Calculated properties

Within r2SCAN, monoclinic Hf$_4$C$_2$N (C2/m, no. 12) is found to have an ε$_2$^inter(3 eV) of 9.4 and an ε$_2$^inter(5 eV) of 9.0.
Sr2Ca3Sb3 (P63/mcm) was studied in r²SCAN+rVV10, where its density of electronic states at ε$_F$ equals 0.12 per eV per atom.
orthorhombic YSc$_2$Ag$_2$ (Cmcm, no. 63) was studied in r2SCAN, where its ε$_2$^inter(3 eV) equals 7.5 and its ε$_2$^inter(5 eV) equals 4.8.
Within HSE06, tetragonal Hf$_2$TiPd$_4$Sb$_4$ (I$\bar{4}$2m, no. 121) is found to have a computed direct gap E$_g$^dir of 1.07 eV, a computed band gap in the presence of spin-orbit coupling of 0.84 eV and a computed direct gap E$_g$,dir with spin-orbit coupling included of 1.04 eV.